Relaxed structures from a DFT study of Ga on Si's site near the interface of SiO2 on the polar faces of GaN

They can include metastable forms and reference structures, such as a clean host or a free molecule. Learned potentials proposed many of the starting structures, and made any amorphous part.

A periodic cell (Ga80H6N75O73Si32, charge +3), relaxed in r2SCAN:
266
Lattice="11.4786 0 0 -0.4415 11.4701 0 0.483 -0.349 25.1699" pbc="T T T"
N 8.576 7.222 0.505
N 4.644 11.119 0.628
N 9.422 4.15 0.7
N 6.271 4.971 0.722
N 0.149 6.481 0.74
N 5.511 8.021 0.739
N 1.971 0.406 0.809
N 1.067 3.447 0.829
N 3.205 5.796 0.818
N 2.465 8.64 0.807
N 10.801 9.539 0.837
N 10.387 1.14 0.887
N 7.252 1.937 0.866
N 7.788 10.323 0.864
N 4.173 2.736 0.977
Ga 11.155 4.712 1.347
Ga 8.078 5.436 1.252
Ga 10.312 7.731 1.326
Ga 4.258 9.352 1.317
Ga 1.1 10.062 1.322
Ga 6.819 0.119 1.366
Ga 3.792 0.884 1.37
Ga 9.048 2.396 1.422
Ga 2.813 3.983 1.443
Ga 5.042 6.271 1.414
Ga 7.267 8.523 1.361
Ga 0.637 1.663 1.47
Ga 5.952 3.235 1.467
Ga 9.523 10.857 1.502
Ga 1.816 6.949 1.567
N 6.814 0.115 3.34
N 3.734 0.885 3.346
N 11.198 4.707 3.325
N 8.114 5.489 3.253
N 10.309 7.759 3.3
N 7.254 8.521 3.317
N 4.163 9.311 3.302
N 1.094 10.043 3.287
N 0.646 1.657 3.4
N 9.013 2.414 3.379
N 5.931 3.197 3.404
N 2.815 3.971 3.379
N 5.024 6.252 3.359
N 9.484 10.824 3.428
N 1.917 7.005 3.454
Ga 1.972 0.363 3.975
Ga 10.35 1.152 4.024
Ga 7.245 1.896 3.995
Ga 4.15 2.675 3.994
Ga 1.05 3.452 4.002
Ga 9.423 4.216 3.96
Ga 6.371 4.989 3.986
Ga 3.282 5.732 4.027
Ga 0.126 6.48 4.011
Ga 8.557 7.244 3.972
Ga 5.481 8.036 3.975
Ga 2.415 8.812 3.999
Ga 10.806 9.526 3.978
Ga 7.694 10.308 3.983
Ga 4.612 11.083 3.986
N 1.937 0.368 5.931
N 7.218 1.908 5.941
N 1.04 3.448 5.945
N 9.415 4.231 5.923
N 6.352 4.992 5.941
N 8.55 7.263 5.935
N 5.474 8.036 5.941
N 10.797 9.544 5.931
N 7.682 10.313 5.94
N 4.593 11.085 5.947
N 10.334 1.152 5.974
N 4.124 2.686 5.955
N 3.278 5.743 5.963
N 0.155 6.5 5.96
N 2.394 8.819 5.952
Ga 8.981 2.439 6.544
Ga 1.948 7.024 6.545
Ga 6.804 0.123 6.579
Ga 3.695 0.886 6.565
Ga 0.636 1.658 6.585
Ga 5.905 3.206 6.562
Ga 2.794 3.97 6.581
Ga 11.185 4.702 6.572
Ga 8.099 5.493 6.615
Ga 5.038 6.259 6.608
Ga 10.306 7.784 6.583
Ga 7.234 8.541 6.6
Ga 4.163 9.306 6.604
Ga 1.057 10.077 6.615
Ga 9.457 10.813 6.563
N 6.801 0.128 8.534
N 3.671 0.893 8.518
N 0.639 1.659 8.544
N 8.956 2.444 8.475
N 5.876 3.219 8.513
N 2.743 3.998 8.534
N 11.174 4.7 8.519
N 1.959 7.035 8.482
N 10.296 7.788 8.535
N 9.469 10.801 8.511
N 8.067 5.495 8.581
N 5.024 6.261 8.572
N 7.234 8.546 8.562
N 4.165 9.304 8.571
N 1.049 10.085 8.59
Ga 10.301 1.16 9.042
Ga 0.191 6.505 9.039
Ga 7.2 1.932 9.142
Ga 4.09 2.706 9.072
Ga 4.58 11.123 9.138
Ga 1.004 3.437 9.226
Ga 9.402 4.201 9.164
Ga 3.253 5.759 9.193
Ga 8.544 7.27 9.232
Ga 5.495 8.021 9.24
Ga 2.377 8.792 9.171
Ga 10.775 9.538 9.245
Ga 7.71 10.331 9.191
Ga 1.939 0.391 9.262
Ga 6.299 4.969 9.267
N 10.25 1.184 10.916
N 0.241 6.525 10.912
N 3.993 2.766 10.956
N 7.143 1.953 11.083
N 9.379 4.2 11.101
N 3.24 5.777 11.14
N 2.409 8.805 11.122
N 7.761 10.361 11.134
N 4.551 11.159 11.104
N 8.533 7.262 11.197
N 1.946 0.411 11.317
N 0.91 3.429 11.27
N 6.229 4.954 11.277
N 5.506 8.05 11.25
N 10.802 9.487 11.266
Ga 4.165 9.359 11.526
Ga 6.814 0.16 11.716
Ga 8.932 2.409 11.696
Ga 5.744 3.118 11.741
Ga 11.111 4.852 11.671
Ga 10.36 7.606 11.728
Ga 9.545 10.906 11.716
Ga 3.77 1.043 11.765
Ga 0.434 1.555 11.769
Ga 2.74 3.998 11.779
Ga 8.03 5.452 11.799
Ga 1.916 7.021 11.791
Ga 7.29 8.611 11.909
Ga 1.1 10.037 11.931
Ga 4.946 6.285 12.005
O 10.631 6.068 13.101
O 10.946 0.328 13.217
O 4.919 2.017 13.175
H 2.773 3.997 13.322
H 1.674 6.95 13.316
O 8.889 1.949 13.441
O 6.151 11.205 13.422
O 8.177 5.309 13.58
O 7.419 8.885 13.699
O 1.394 9.676 13.658
O 4.776 6.433 13.815
Si 9.782 0.904 14.286
Si 9.591 5.579 14.288
Si 7.043 10.298 14.412
O 8.45 11.091 14.741
Si 4.952 2.399 14.787
O 6.015 3.635 14.879
O 10.136 4.221 14.938
O 3.51 10.589 14.884
O 3.048 8.026 14.992
Si 2.316 9.474 14.95
O 3.459 2.847 15.223
O 2.78 5.417 15.222
Si 3.88 6.646 15.15
O 9.592 6.803 15.336
O 10.521 1.655 15.501
O 5.415 1.158 15.688
O 0.95 3.444 15.664
O 6.042 10.177 15.69
Si 10.857 3.182 15.945
Si 2.464 3.955 15.868
Si 4.689 11.043 15.919
O 7.309 5.824 16.045
Si 6.74 4.29 16.186
O 1.434 9.668 16.27
Si 8.451 6.928 16.469
O 4.693 6.699 16.584
O 8.079 8.499 16.643
O 7.885 3.275 16.691
O 10.328 9.948 16.73
O 5.595 4.384 17.334
O 2.684 4.065 17.436
Si 0.296 9.581 17.386
Si 8.889 9.672 17.435
O 4.143 10.82 17.419
O 10.323 3.361 17.477
O 7.937 10.961 17.641
Si 5.202 5.856 17.912
O 9.027 6.471 17.907
Si 8.791 3.181 18.047
O 0.215 8.056 17.974
O 0.69 10.673 18.532
O 8.563 1.787 18.809
Si 2.627 4.825 18.845
O 6.522 6.368 18.757
Si 4.773 -0.091 18.924
O 9.308 9.233 18.949
Si 7.893 0.329 18.957
O 3.977 5.728 18.961
O 1.314 5.768 18.966
O 6.298 0.393 19.084
O 8.305 4.322 19.097
Si 8.074 5.926 19.1
O 3.841 1.215 19.168
Si 0.828 7.282 19.255
O 2.167 8.134 19.59
O 2.61 3.619 19.898
O 3.939 10.142 19.929
Si 1.023 -0.236 20.051
Si 2.932 2.072 20.208
O 1.508 1.288 20.255
Si 9.283 10.093 20.328
O 7.979 11.037 20.298
O 8.601 6.537 20.504
O 11.217 7.23 20.487
O 10.54 11.084 20.545
Si 2.73 9.278 20.559
O 1.535 10.295 20.983
Si 9.784 7.373 21.228
O 9.334 8.917 21.43
O 3.74 2.18 21.598
O 3.047 8.462 21.945
O 5.666 0.556 22.466
Si 4.742 1.815 22.785
O 9.856 6.838 22.814
Si 2.211 8.578 23.295
O 5.259 9.064 23.267
O 0.823 7.808 23.411
O 5.487 3.106 23.454
O 2.305 5.366 23.524
O 7.296 6.345 23.535
O 1.193 0.861 23.604
O 9.971 2.125 23.618
O 8.412 4.147 23.592
O 11.109 4.556 23.577
O 4.955 5.96 23.63
Ga 5.582 10.764 23.705
O 7.803 -0.306 23.844
O 8.118 8.573 23.819
O 2.223 10.085 23.84
O 9.934 10.486 23.835
Ga 6.647 4.502 23.901
Ga 0.612 6.023 23.897
Si 8.705 7.053 23.927
Ga 5.944 7.59 23.925
O 3.743 1.148 23.953
Si 9.859 3.659 24.034
Ga 10.944 0.724 24.075
Si 2.481 0.189 24.216
Si 3.534 5.899 24.326
Si 8.447 10.099 24.264
O 3.143 7.741 24.556
H 7.763 1.566 25.011
H 1.557 3.069 24.974
H 11.201 9.258 24.986
H 4.71 2.457 25.131

A periodic cell (Ga80H6N75O73Si32, net moment 1 μB), relaxed in r2SCAN:
266
Lattice="11.4786 0 0 -0.4415 11.4701 0 0.483 -0.349 25.1699" pbc="T T T"
N 8.468 7.224 0.498
N 2.276 8.805 0.593
N 4.562 11.056 0.562
N 9.365 4.149 0.673
N 6.237 4.905 0.732
N 3.181 5.734 0.743
N 0.097 6.454 0.716
N 5.38 7.981 0.681
N 1.871 0.414 0.847
N 0.991 3.433 0.836
N 10.703 9.539 0.833
N 7.693 10.322 0.839
N 10.304 1.138 0.894
N 7.174 1.906 0.867
N 4.095 2.706 0.964
Ga 8.016 5.427 1.245
Ga 3.698 0.858 1.331
Ga 10.248 7.718 1.269
Ga 7.144 8.514 1.317
Ga 4.057 9.287 1.253
Ga 6.724 0.09 1.358
Ga 8.967 2.397 1.412
Ga 2.74 3.973 1.435
Ga 11.103 4.709 1.352
Ga 4.975 6.21 1.384
Ga 1.834 7.048 1.351
Ga 1.019 10.054 1.352
Ga 0.556 1.663 1.485
Ga 5.872 3.193 1.488
Ga 9.433 10.846 1.492
N 8.05 5.481 3.239
N 6.73 0.104 3.322
N 3.666 0.87 3.319
N 11.13 4.701 3.314
N 4.965 6.236 3.326
N 1.872 7.018 3.308
N 10.239 7.757 3.256
N 7.17 8.515 3.278
N 4.082 9.3 3.251
N 0.999 10.055 3.315
N 0.569 1.657 3.409
N 8.938 2.414 3.368
N 5.859 3.18 3.411
N 2.75 3.958 3.366
N 9.397 10.821 3.415
Ga 0.092 6.496 3.929
Ga 8.49 7.245 3.935
Ga 5.399 8.03 3.937
Ga 1.898 0.361 3.969
Ga 10.273 1.148 4.015
Ga 7.175 1.884 3.99
Ga 4.076 2.661 3.986
Ga 0.983 3.452 3.993
Ga 9.358 4.217 3.951
Ga 6.305 4.981 3.972
Ga 3.201 5.744 3.967
Ga 2.331 8.802 3.95
Ga 10.724 9.523 3.962
Ga 7.612 10.297 3.963
Ga 4.529 11.064 3.963
N 1.885 0.367 5.924
N 7.162 1.898 5.932
N 4.068 2.676 5.942
N 0.985 3.445 5.927
N 9.358 4.226 5.906
N 6.296 4.985 5.923
N 3.219 5.741 5.909
N 0.11 6.501 5.896
N 8.492 7.259 5.901
N 5.414 8.031 5.908
N 2.339 8.812 5.911
N 10.732 9.539 5.913
N 7.62 10.307 5.922
N 4.535 11.075 5.928
N 10.274 1.146 5.964
Ga 8.926 2.435 6.532
Ga 5.848 3.199 6.55
Ga 11.133 4.709 6.536
Ga 1.895 7.019 6.512
Ga 10.255 7.773 6.546
Ga 9.399 10.804 6.546
Ga 6.744 0.114 6.568
Ga 3.642 0.879 6.557
Ga 0.582 1.656 6.566
Ga 2.74 3.972 6.559
Ga 8.044 5.491 6.59
Ga 4.976 6.252 6.578
Ga 7.177 8.531 6.573
Ga 4.103 9.295 6.579
Ga 1.003 10.066 6.579
N 1.924 7.028 8.44
N 6.758 0.124 8.527
N 3.637 0.887 8.511
N 0.597 1.653 8.524
N 8.913 2.44 8.463
N 5.837 3.213 8.501
N 2.711 3.993 8.502
N 11.133 4.697 8.48
N 4.984 6.256 8.543
N 10.254 7.782 8.5
N 7.191 8.542 8.539
N 9.425 10.796 8.498
N 8.027 5.494 8.557
N 4.122 9.301 8.555
N 1.008 10.077 8.558
Ga 10.259 1.159 9.018
Ga 0.154 6.504 9.002
Ga 7.158 1.934 9.132
Ga 4.044 2.713 9.067
Ga 9.364 4.206 9.135
Ga 2.328 8.78 9.145
Ga 4.54 11.117 9.13
Ga 1.899 0.383 9.227
Ga 0.969 3.443 9.191
Ga 6.26 4.968 9.243
Ga 3.209 5.755 9.185
Ga 8.504 7.269 9.205
Ga 5.455 8.012 9.211
Ga 10.739 9.53 9.21
Ga 7.666 10.326 9.172
N 10.227 1.175 10.896
N 0.226 6.513 10.867
N 3.985 2.75 10.953
N 7.123 1.949 11.081
N 9.352 4.2 11.077
N 3.225 5.755 11.112
N 2.369 8.789 11.093
N 7.736 10.358 11.121
N 4.533 11.142 11.12
N 0.896 3.42 11.217
N 8.505 7.263 11.183
N 5.484 8.044 11.233
N 1.923 0.399 11.283
N 6.216 4.947 11.258
N 10.789 9.48 11.257
Ga 4.123 9.329 11.486
Ga 11.103 4.837 11.607
Ga 6.799 0.154 11.704
Ga 3.74 1.038 11.732
Ga 0.428 1.564 11.712
Ga 8.918 2.409 11.669
Ga 5.719 3.114 11.732
Ga 10.348 7.587 11.672
Ga 9.535 10.9 11.683
Ga 2.715 3.988 11.802
Ga 8.015 5.445 11.781
Ga 1.892 6.991 11.792
Ga 7.27 8.612 11.898
Ga 1.097 10.028 11.917
Ga 4.916 6.261 11.962
O 10.635 6.056 13.054
O 10.974 0.337 13.189
O 4.903 2.082 13.22
H 2.723 3.926 13.327
H 1.686 6.944 13.303
O 8.952 2.003 13.438
O 6.667 -0.14 13.452
O 8.185 5.338 13.576
O 7.413 8.952 13.691
O 1.506 9.794 13.661
O 4.834 6.394 13.789
Si 9.615 5.599 14.248
Si 9.842 0.943 14.259
Si 7.091 10.375 14.411
Si 4.993 2.471 14.818
O 8.521 11.133 14.756
O 6.091 3.685 14.884
O 10.159 4.26 14.944
O 3.22 8.123 14.908
Si 2.426 9.533 14.942
O 3.573 10.694 14.959
Si 3.974 6.706 15.121
O 2.845 5.532 15.316
O 9.661 6.84 15.29
O 3.55 2.959 15.362
O 10.61 1.7 15.467
O 5.479 1.245 15.74
O 1.013 3.532 15.661
O 6.122 10.269 15.723
Si 10.926 3.23 15.919
Si 2.517 4.07 15.927
Si 4.767 11.13 15.974
O 7.41 5.874 16.06
Si 6.814 4.346 16.178
O 1.571 9.603 16.3
O 4.83 6.811 16.538
Si 8.561 6.977 16.454
O 7.943 3.323 16.708
O 8.222 8.557 16.651
O 10.53 9.911 16.85
O 5.665 4.473 17.323
O 10.399 3.4 17.459
O 2.619 4.187 17.515
Si 0.523 9.623 17.5
Si 9.05 9.69 17.482
O 4.246 10.887 17.486
O 8.137 11.014 17.669
Si 5.318 5.971 17.864
O 9.158 6.527 17.891
Si 8.873 3.246 18.043
O 0.553 8.195 18.285
O 0.938 10.805 18.544
O 6.646 6.463 18.712
O 8.651 1.86 18.822
Si 2.773 4.933 18.92
O 4.101 5.87 18.92
Si 4.913 -0.08 19.007
Si 8.048 0.373 18.974
O 9.397 9.234 19.006
O 6.455 0.381 19.108
O 8.406 4.4 19.09
Si 8.186 6.009 19.085
O 1.502 5.878 19.241
O 4.012 1.239 19.303
Si 1.028 7.379 19.603
O 2.92 3.72 19.955
O 4.096 10.137 19.991
Si 1.209 -0.099 20.06
O 1.594 1.467 20.189
O 2.293 8.161 20.244
Si 3.073 2.152 20.27
O 8.166 11.126 20.324
Si 9.437 10.137 20.359
O 8.665 6.627 20.496
O 10.727 11.094 20.511
O 11.272 7.237 20.659
Si 2.937 9.482 20.922
O 1.764 10.589 21.071
Si 9.815 7.422 21.321
O 9.435 8.99 21.482
O 3.765 2.206 21.721
O 5.45 0.23 22.32
O 3.403 9.034 22.429
Si 4.736 1.573 22.819
O 9.787 6.882 22.88
O 5.602 8.95 22.998
O 8.37 4.177 23.535
O 11.03 4.564 23.505
O 5.045 5.198 23.521
O 7.181 6.353 23.529
O 1.192 7.578 23.459
O 1.141 0.946 23.648
O 9.889 2.13 23.597
O 5.732 2.6 23.569
O 2.274 4.872 23.611
Ga 5.499 10.694 23.731
O 7.699 -0.308 23.802
Si 2.502 8.463 23.814
O 8.051 8.611 23.787
O 9.843 10.543 23.816
Ga 6.605 4.258 23.924
Ga 0.724 5.865 23.909
Si 8.569 7.075 23.932
O 3.714 7.153 23.852
Ga 5.658 7.324 23.911
O 1.832 10.009 23.929
O 3.71 0.936 23.968
Si 9.806 3.67 24.01
Ga 10.89 0.76 24.098
Si 3.609 5.513 24.147
Si 2.349 0.109 24.249
Si 8.368 10.123 24.247
H 7.649 1.551 25.011
H 1.5 3.058 24.982
H 11.164 9.288 24.983
H 4.686 2.412 25.118

A periodic cell (Ga80H6N75O73Si32, charge +1), relaxed in r2SCAN:
266
Lattice="11.4786 0 0 -0.4415 11.4701 0 0.483 -0.349 25.1699" pbc="T T T"
N 8.584 7.222 0.506
N 4.636 11.085 0.618
N 9.424 4.142 0.678
N 6.277 4.942 0.729
N 0.172 6.472 0.732
N 5.487 7.99 0.733
N 1.953 0.373 0.824
N 1.064 3.434 0.821
N 3.227 5.769 0.796
N 10.386 1.13 0.879
N 7.247 1.923 0.865
N 10.799 9.541 0.863
N 7.768 10.319 0.868
N 4.166 2.711 0.971
Ga 8.077 5.427 1.242
N 2.411 8.777 1.182
Ga 11.16 4.708 1.342
Ga 10.326 7.721 1.314
Ga 7.25 8.51 1.347
Ga 4.231 9.329 1.313
Ga 6.8 0.108 1.364
Ga 3.777 0.861 1.355
Ga 9.044 2.39 1.412
Ga 2.814 3.978 1.435
Ga 5.035 6.238 1.413
Ga 1.069 10.082 1.45
Ga 0.638 1.654 1.46
Ga 5.944 3.215 1.473
Ga 1.866 6.977 1.502
Ga 9.504 10.85 1.502
N 8.107 5.483 3.243
N 6.795 0.114 3.338
N 3.719 0.878 3.343
N 11.185 4.703 3.313
N 10.302 7.758 3.294
N 7.241 8.515 3.308
N 4.162 9.306 3.342
N 0.634 1.659 3.394
N 9.003 2.41 3.368
N 5.921 3.187 3.406
N 2.808 3.961 3.373
N 5.018 6.241 3.359
N 1.912 6.99 3.437
N 1.05 10.067 3.405
N 9.459 10.823 3.428
Ga 1.958 0.389 4.008
Ga 10.338 1.151 4.021
Ga 7.237 1.893 3.995
Ga 4.139 2.672 3.992
Ga 1.037 3.455 3.995
Ga 9.413 4.214 3.954
Ga 6.365 4.98 3.983
Ga 3.27 5.725 4.018
Ga 0.123 6.478 3.991
Ga 8.548 7.239 3.961
Ga 5.48 8.019 3.979
Ga 2.395 8.798 4.002
Ga 10.761 9.523 4.008
Ga 7.671 10.305 3.98
Ga 4.598 11.091 3.994
N 7.209 1.905 5.938
N 1.027 3.447 5.934
N 9.404 4.229 5.912
N 6.342 4.989 5.934
N 0.146 6.498 5.944
N 8.537 7.26 5.924
N 5.463 8.032 5.942
N 7.667 10.312 5.938
N 1.927 0.375 5.955
N 10.322 1.151 5.971
N 4.114 2.683 5.951
N 3.266 5.74 5.953
N 2.383 8.814 5.957
N 10.774 9.541 5.951
N 4.58 11.083 5.953
Ga 8.971 2.439 6.542
Ga 1.936 7.018 6.544
Ga 6.795 0.123 6.581
Ga 3.688 0.889 6.574
Ga 0.62 1.664 6.591
Ga 5.895 3.204 6.56
Ga 2.779 3.968 6.577
Ga 11.172 4.702 6.562
Ga 8.088 5.489 6.609
Ga 5.026 6.251 6.605
Ga 10.293 7.774 6.58
Ga 7.227 8.538 6.598
Ga 4.15 9.301 6.605
Ga 1.046 10.072 6.614
Ga 9.44 10.815 6.569
N 6.791 0.13 8.535
N 3.665 0.894 8.522
N 0.628 1.662 8.546
N 8.947 2.445 8.473
N 5.869 3.221 8.509
N 2.737 3.999 8.519
N 11.164 4.7 8.506
N 1.952 7.032 8.472
N 10.287 7.786 8.527
N 9.457 10.806 8.514
N 8.058 5.495 8.574
N 5.014 6.262 8.565
N 7.224 8.547 8.558
N 4.155 9.306 8.572
N 1.039 10.085 8.586
Ga 10.289 1.166 9.04
Ga 0.181 6.507 9.031
Ga 7.189 1.94 9.139
Ga 4.077 2.718 9.07
Ga 4.571 11.125 9.138
Ga 0.997 3.448 9.218
Ga 9.394 4.207 9.157
Ga 3.24 5.76 9.197
Ga 8.533 7.271 9.224
Ga 5.486 8.02 9.234
Ga 2.363 8.788 9.165
Ga 10.764 9.538 9.233
Ga 7.698 10.334 9.188
Ga 1.929 0.392 9.252
Ga 6.29 4.974 9.262
N 10.247 1.184 10.916
N 3.996 2.76 10.949
N 0.24 6.521 10.9
N 7.139 1.956 11.082
N 9.371 4.204 11.097
N 3.243 5.766 11.127
N 2.398 8.797 11.112
N 7.755 10.364 11.132
N 4.546 11.154 11.109
N 0.913 3.431 11.247
N 8.524 7.265 11.192
N 5.5 8.049 11.247
N 1.941 0.408 11.308
N 6.225 4.958 11.275
N 10.796 9.486 11.258
Ga 4.152 9.348 11.509
Ga 11.114 4.847 11.647
Ga 6.812 0.16 11.703
Ga 0.442 1.568 11.738
Ga 8.931 2.412 11.686
Ga 5.735 3.12 11.727
Ga 10.359 7.599 11.703
Ga 9.546 10.905 11.707
Ga 3.765 1.047 11.752
Ga 2.738 3.995 11.796
Ga 8.027 5.449 11.79
Ga 1.913 7.004 11.797
Ga 7.286 8.612 11.899
Ga 1.099 10.03 11.911
Ga 4.928 6.277 11.998
O 10.625 6.072 13.085
O 10.936 0.32 13.219
O 4.901 2.052 13.185
H 2.777 3.951 13.325
H 1.706 6.922 13.313
O 8.899 1.973 13.442
O 6.161 11.253 13.424
O 8.169 5.328 13.58
O 1.401 9.696 13.647
O 7.415 8.912 13.692
O 4.757 6.449 13.816
Si 9.785 0.917 14.278
Si 9.59 5.597 14.268
Si 7.04 10.325 14.4
Si 4.953 2.44 14.787
O 8.444 11.118 14.757
O 6.019 3.676 14.871
O 10.135 4.246 14.938
Si 2.323 9.509 14.937
O 3.506 10.641 14.862
O 3.069 8.075 15.016
Si 3.883 6.683 15.16
O 3.484 2.883 15.29
O 2.793 5.461 15.304
O 9.594 6.826 15.319
O 10.532 1.678 15.491
O 5.448 1.197 15.672
O 0.961 3.476 15.66
O 6.032 10.198 15.678
Si 10.869 3.206 15.93
Si 2.473 3.991 15.906
Si 4.692 11.088 15.89
O 7.307 5.868 16.041
Si 6.737 4.336 16.174
O 1.437 9.719 16.256
Si 8.456 6.966 16.45
O 4.723 6.763 16.584
O 8.086 8.538 16.626
O 7.885 3.326 16.686
O 10.326 9.994 16.7
O 5.591 4.429 17.323
Si 0.291 9.621 17.361
Si 8.888 9.721 17.408
O 4.13 10.895 17.388
O 10.333 3.392 17.463
O 2.633 4.057 17.49
O 7.932 11.008 17.614
Si 5.206 5.905 17.902
O 9.03 6.515 17.893
O 0.195 8.089 17.933
Si 8.8 3.228 18.032
O 0.665 10.717 18.511
O 8.571 1.832 18.791
O 6.528 6.403 18.756
Si 4.765 -0.011 18.888
Si 7.888 0.379 18.927
Si 2.628 4.865 18.871
O 3.978 5.772 18.946
O 9.309 9.293 18.924
O 6.295 0.466 19.044
O 1.325 5.825 18.994
O 3.845 1.3 19.149
O 8.324 4.368 19.089
Si 8.082 5.972 19.091
Si 0.819 7.346 19.232
O 2.138 8.238 19.521
O 3.932 10.217 19.874
Si 1.014 -0.172 20.026
O 2.651 3.691 19.968
O 1.49 1.361 20.197
Si 2.931 2.12 20.22
Si 9.277 10.149 20.306
O 7.967 11.087 20.269
O 8.606 6.588 20.489
O 11.205 7.308 20.458
Si 2.723 9.359 20.512
O 10.53 11.145 20.522
O 1.543 10.384 20.954
Si 9.781 7.435 21.224
O 9.317 8.977 21.407
O 3.714 2.13 21.626
O 3.095 8.518 21.838
O 5.581 0.403 22.408
Si 4.722 1.692 22.793
O 9.853 6.909 22.796
O 5.383 8.966 23.166
Si 2.404 8.414 23.276
O 0.97 7.692 23.35
O 1.216 0.608 23.548
O 5.53 2.925 23.479
O 11.013 4.645 23.541
O 10.12 2.143 23.565
O 8.357 3.992 23.572
O 2.323 5.058 23.593
O 5.056 5.672 23.604
O 7.337 6.312 23.563
Ga 5.569 10.666 23.683
O 7.77 -0.306 23.845
O 8.115 8.582 23.828
O 9.904 10.483 23.838
Ga 6.615 4.423 23.904
Ga 0.709 5.948 23.896
Si 8.713 7.078 23.927
Ga 5.885 7.461 23.922
O 2.387 9.915 23.922
O 3.733 1.041 23.971
Si 9.849 3.649 24.01
Ga 10.983 0.693 24.076
Si 2.512 0.018 24.225
Si 3.577 5.765 24.242
O 3.382 7.432 24.207
Si 8.421 10.104 24.27
H 7.732 1.557 25.009
H 1.58 3.082 24.966
H 11.252 9.276 25.011
H 4.723 2.432 25.123
